Relaxed structures from a DFT study of these cases, among others:
- the reaction HBr(g) → HBr(surface, split or whole) on initially bare α-Al2O3(0001), after adsorbing 0.7 HBr per nm²
- the reaction HBr(g) → HBr(surface, split or whole) on initially bare α-Al2O3(0001), after adsorbing 2.9 HBr per nm²
- the removal of one surface atom as AlBr3(g) on initially bare α-Al2O3(0001), after adsorbing 2.9 HBr per nm²
- the removal of one surface atom as H2O(g) on initially bare α-Al2O3(0001), after adsorbing 2.9 HBr per nm²
- the reaction HBr(g) → HBr(surface, split or whole) on initially bare α-Al2O3(0001), after adsorbing 5.1 HBr per nm²
- the removal of one surface atom as AlBr3(g) on initially bare α-Al2O3(0001), after adsorbing 5.1 HBr per nm²
- the removal of one surface atom as H2O(g) on initially bare α-Al2O3(0001), after adsorbing 5.1 HBr per nm²
- the reaction HBr(g) → HBr(surface, split or whole) on initially bare α-Al2O3(0001), after adsorbing 7.3 HBr per nm²

They can include metastable forms and reference structures, such as a clean host or a free molecule. Learned potentials proposed many of the starting structures, and made any amorphous part.

The surface at one coverage (Al56Br14H14O84), relaxed in r2SCAN+rVV10 with the first 35 atoms held:
168
Lattice="12.5758 0 0 -6.2879 10.891 0 0 0 26" pbc="T T F"
Al 0.001 0 2
Al 8.085 1.556 2
Al 3.594 3.112 2
Al -0.897 4.668 2
Al 7.187 6.224 2
Al 2.696 7.78 2
Al -1.796 9.335 2
O 11.002 0.59 2.137
O 1.299 1.069 2.137
O 3.871 1.453 2.137
O 6.511 2.146 2.137
O 9.383 2.625 2.137
O -0.621 3.009 2.137
O 2.019 3.702 2.137
O 4.892 4.181 2.137
O 7.464 4.565 2.137
O -2.472 5.258 2.137
O 0.401 5.737 2.137
O 2.972 6.121 2.137
O 5.612 6.814 2.137
O -4.091 7.293 2.137
O -1.519 7.677 2.137
O 1.121 8.369 2.137
O 3.994 8.848 2.137
O 6.565 9.233 2.137
O -3.37 9.925 2.137
O -0.498 10.404 2.137
O 2.074 10.789 2.137
Al 5.391 1.038 3.002
Al 0.899 2.594 3.002
Al 8.984 4.149 3.002
Al 4.492 5.705 3.002
Al 0.001 7.261 3.002
Al -4.491 8.817 3.002
Al 3.594 10.373 3.002
Al 2.695 0.515 3.263
Al 10.774 2.072 3.278
Al 6.298 3.641 3.276
Al 1.793 5.195 3.276
Al -2.706 6.738 3.274
Al 5.4 8.286 3.294
Al 0.906 9.851 3.285
O 4.173 7.167 4.244
O -3.075 8.372 4.239
O 4.276 0.079 4.279
O 6.782 0.536 4.284
O 9.615 0.924 4.334
O -0.243 1.617 4.278
O 2.294 2.126 4.301
O 5.1 2.482 4.292
O 7.879 3.121 4.261
O 10.383 3.649 4.287
O 0.614 4.055 4.294
O 3.368 4.715 4.28
O 5.875 5.188 4.267
O 8.706 5.597 4.254
O -1.125 6.3 4.26
O 1.383 6.795 4.294
O 6.99 7.855 4.259
O -0.264 8.728 4.294
O 2.474 9.399 4.306
O 4.979 9.911 4.326
O -4.758 10.29 4.267
Al 3.601 3.116 5.136
Al -1.799 9.337 5.118
Al 8.077 1.499 5.197
Al -0.928 4.705 5.167
Al 2.688 7.776 5.183
Al -6.263 10.885 5.154
Al 7.226 6.231 5.302
Al 5.378 1.01 5.591
Al 0.87 2.621 5.59
Al 8.977 4.127 5.563
Al 4.494 5.691 5.569
Al 0.005 7.311 5.625
Al -4.469 8.814 5.578
Al 3.569 10.354 5.69
O 5.777 6.661 6.291
O 1.006 0.998 6.395
O 6.657 1.993 6.432
O -0.611 3.244 6.436
O 7.529 4.748 6.351
O -2.326 5.11 6.436
O 0.117 5.683 6.449
O 2.952 6.284 6.388
O 8.343 7.261 6.413
O -1.553 7.923 6.388
O 6.56 9.438 6.376
O -3.155 9.888 6.448
O 8.359 0.079 6.536
O 3.872 1.668 6.495
O 9.113 2.481 6.524
O 2.202 3.64 6.521
O 4.684 4.041 6.54
O 3.804 8.715 6.526
O -0.706 10.312 6.491
O 1.354 8.235 6.589
O 11.14 0.437 6.762
Al 6.381 3.696 7.043
Al 2.52 0.577 7.226
Al 10.746 2.161 7.183
Al -2.745 6.759 7.204
Al 5.428 8.111 7.153
Al 1.628 5.234 7.27
Al 0.807 9.794 7.465
Al 3.457 2.998 7.73
Al -1.791 9.365 7.671
Al 2.909 7.549 7.818
Al 7.895 1.598 7.882
Al -1 4.678 7.862
Al 6.307 10.538 7.879
O 4.494 7.075 8.441
O 2.378 1.913 8.549
O 10.63 3.331 8.543
O -4.602 10.493 8.486
O 7.067 3.158 8.568
O -1.705 6.152 8.584
O -2.871 8.241 8.608
O -0.358 8.748 8.563
O 7.097 0.21 8.684
O 0.581 4.422 8.67
O 1.976 6.343 8.657
O 5.821 9.049 8.676
H -3.702 8.648 8.917
O 9.029 1.506 9.324
Br 4.419 0.233 9.535
Br 4.337 4.064 9.596
Br 7.376 6.274 9.56
Al -1.211 7.547 9.575
Al 5.473 7.704 9.722
Br 2.814 9.121 9.794
Al 2.036 0.702 9.881
Br -0.55 0.978 9.875
Al 1.153 5.506 9.948
Al 9.941 2.829 10.058
Al 7.848 0.438 10.32
Al 6.948 3.582 10.292
O -0.005 6.67 10.569
O 8.649 3.787 10.844
O 6.784 1.878 10.883
H -0.439 10.062 11.006
O -1.886 8.274 11.113
H 2.262 2.791 11.349
H -2.782 8.69 11.252
O 2.234 1.804 11.36
O 0.434 10.255 11.389
H 0.148 6.972 11.521
O 5.121 7.535 11.462
Br -4.601 9.694 11.46
H 6.292 1.728 11.695
O 9.031 0.647 11.795
Br -1.265 3.558 11.918
Br 2.123 4.903 11.949
H 5.497 6.76 11.934
H -1.434 8.104 12.002
H 4.94 8.314 12.14
H 0.602 9.533 12.083
H 1.833 1.536 12.23
H 3.397 10.867 12.174
Br 6.101 4.524 12.393
Al 8.944 4.253 12.549
H 8.746 1.176 12.581
Br -3.423 6.362 13.301
Br 0.2 7.966 13.343
Br 4.613 9.74 13.402
H -0.119 0.246 13.785
Br 0.862 1.282 14.215
Br 8.589 2.649 14.176

The surface at one coverage (Al56Br14H14O84), relaxed in r2SCAN+rVV10 with the first 35 atoms held:
168
Lattice="12.5758 0 0 -6.2879 10.891 0 0 0 26" pbc="T T F"
Al 0.001 0 2
Al 8.085 1.556 2
Al 3.594 3.112 2
Al -0.897 4.668 2
Al 7.187 6.224 2
Al 2.696 7.78 2
Al -1.796 9.335 2
O 11.002 0.59 2.137
O 1.299 1.069 2.137
O 3.871 1.453 2.137
O 6.511 2.146 2.137
O 9.383 2.625 2.137
O -0.621 3.009 2.137
O 2.019 3.702 2.137
O 4.892 4.181 2.137
O 7.464 4.565 2.137
O -2.472 5.258 2.137
O 0.401 5.737 2.137
O 2.972 6.121 2.137
O 5.612 6.814 2.137
O -4.091 7.293 2.137
O -1.519 7.677 2.137
O 1.121 8.369 2.137
O 3.994 8.848 2.137
O 6.565 9.233 2.137
O -3.37 9.925 2.137
O -0.498 10.404 2.137
O 2.074 10.789 2.137
Al 5.391 1.038 3.002
Al 0.899 2.594 3.002
Al 8.984 4.149 3.002
Al 4.492 5.705 3.002
Al 0.001 7.261 3.002
Al -4.491 8.817 3.002
Al 3.594 10.373 3.002
Al 2.694 0.521 3.282
Al 10.782 2.075 3.277
Al 6.283 3.632 3.278
Al 1.798 5.183 3.284
Al -2.692 6.741 3.28
Al 5.388 8.299 3.283
Al 0.898 9.85 3.277
O 4.27 0.059 4.283
O 6.782 0.55 4.276
O 9.595 0.937 4.267
O -0.214 1.618 4.274
O 2.292 2.112 4.292
O 5.099 2.488 4.275
O 7.869 3.175 4.278
O 10.375 3.672 4.29
O 0.618 4.05 4.262
O 3.377 4.738 4.278
O 5.892 5.219 4.28
O 8.691 5.605 4.272
O -1.115 6.293 4.284
O 1.401 6.769 4.283
O 4.2 7.145 4.268
O 6.971 7.853 4.29
O -3.09 8.339 4.296
O -0.289 8.706 4.26
O 2.483 9.405 4.277
O 4.997 9.898 4.29
O -4.768 10.269 4.283
Al 8.082 1.542 5.125
Al 2.695 7.77 5.143
Al -1.774 9.331 5.146
Al 0.012 0.017 5.154
Al 3.588 3.124 5.174
Al -0.873 4.677 5.176
Al 7.169 6.225 5.152
Al 5.365 1.019 5.602
Al 0.925 2.607 5.621
Al 8.988 4.16 5.585
Al 4.452 5.713 5.629
Al 0.009 7.231 5.62
Al -4.482 8.825 5.615
Al 3.587 10.346 5.624
O 3.864 1.685 6.447
O 6.674 2.048 6.429
O -0.608 3.247 6.389
O -2.295 5.166 6.445
O 1.288 8.282 6.395
O 3.82 8.659 6.412
O 8.377 0.153 6.462
O 11.128 0.52 6.464
O 1.059 0.933 6.498
O 9.147 2.495 6.477
O 2.197 3.637 6.461
O 4.668 4.079 6.466
O 7.488 4.775 6.454
O 0.165 5.618 6.499
O 2.975 6.323 6.542
O 5.785 6.697 6.455
O 8.303 7.163 6.468
O -1.512 7.91 6.483
O 6.574 9.48 6.464
O -3.216 9.821 6.52
O -0.682 10.266 6.452
Al 10.805 2.204 7.206
Al 6.256 3.644 7.257
Al -2.67 6.725 7.289
Al 5.423 8.336 7.309
Al 2.685 0.604 7.387
Al 0.985 9.842 7.383
Al 1.731 5.15 7.59
Al 7.985 1.577 7.704
Al 2.564 7.739 7.693
Al -1.797 9.357 7.717
Al 3.475 3.163 7.787
Al -0.937 4.694 7.841
Al 7.214 6.179 7.755
Al 6.121 10.822 7.762
O 10.399 3.522 8.442
O 4.111 0.026 8.519
O 6.878 0.406 8.469
O -0.476 1.578 8.539
H 5.1 1.623 8.475
O 2.327 2.001 8.5
O 6.077 4.998 8.514
O 1.399 6.696 8.504
O 6.735 7.721 8.481
O 2.356 9.3 8.463
O 4.969 9.681 8.496
O 5.094 2.608 8.563
O -2.975 8.143 8.619
O 7.553 3.077 8.684
O 0.536 4.13 8.652
H 5.197 5.344 8.718
O 8.737 5.731 8.734
O -1.366 6.304 8.713
H -3.857 8.581 8.681
O -0.272 8.867 8.692
O 3.099 4.581 8.801
H 11.466 1.488 9.288
H 6.877 0.324 9.443
Al 8.995 4.02 9.402
H 6.697 7.847 9.446
H 4.015 0.143 9.478
Al 0.946 2.599 9.456
Al 0.078 7.141 9.539
H -0.16 9.421 9.493
Br -4.853 10.362 9.526
Br 9.426 1.136 9.728
Br 4.147 7.157 9.697
Al 3.609 9.614 9.75
Al -2.907 6.792 10.031
Al 6.091 3.014 10.084
Al 3.256 4.876 10.622
O 4.989 4.272 10.706
O -0.247 2.174 10.902
H -0.438 1.219 11.144
Br 5.607 0.974 11.193
Br -2.057 4.812 11.216
Br 1.048 5.805 11.322
Br -1.417 8.157 11.345
Br 1.773 9.207 11.327
Br 2.524 2.712 11.446
Br 7.796 7.268 11.378
H 5.321 4.678 11.532
Br 7.738 3.612 11.631
Br 5.07 10.115 11.672
H -0.173 2.634 11.804
Br 3.936 5.867 12.878
O -0.109 3.054 13.324
H 0.785 3.33 13.558
H -0.697 3.742 13.65
H 4.45 3.988 14.009
Br 4.793 2.73 14.655
